Simulation summary

formula & symmetry & system & theory & result \\
\hline
TiNbS$_4$ & P$\bar{3}$m1 & - & G₀W₀@r²SCAN & G0W0 electron lifetime at 2 eV 2.7 fs; G₀W₀ IMFP for 2 eV electrons 0.5 nm; G₀W₀ IMFP for 5 eV electrons 0.5 nm; G0W0 hole lifetime at 2 eV 10.0 fs; inelastic scattering length of holes at 2 eV in the G0W0 approximation 4.3 nm \\
Mo$_2$Tc & I4/mmm & - & G₀W₀@r²SCAN & G0W0 electron lifetime at 2 eV 5.8 fs; G₀W₀ IMFP for 2 eV electrons 2.2 nm; G₀W₀ IMFP for 5 eV electrons 1.6 nm; G0W0 hole lifetime at 2 eV 11.4 fs; inelastic scattering length of holes at 2 eV in the G0W0 approximation 6.2 nm \\
Hf$_4$CN$_3$ & R$\bar{3}$m & start: r²SCAN & G₀W₀@r²SCAN & G0W0 electron lifetime at 2 eV 7.7 fs; G₀W₀ IMFP for 2 eV electrons 7.5 nm; G0W0 hole lifetime at 2 eV 9.8 fs; inelastic scattering length of holes at 2 eV in the G0W0 approximation 8.6 nm; G₀W₀ IMFP for 5 eV electrons 1.1 nm \\
Ge5Te4I & I4/mmm & start: r²SCAN & G₀W₀@r²SCAN & G0W0 electron lifetime at 2 eV 6.4 fs; G₀W₀ IMFP for 2 eV electrons 7.8 nm; G0W0 hole lifetime at 2 eV 20.6 fs; inelastic scattering length of holes at 2 eV in the G0W0 approximation 15.6 nm; G₀W₀ IMFP for 5 eV electrons 1.7 nm \\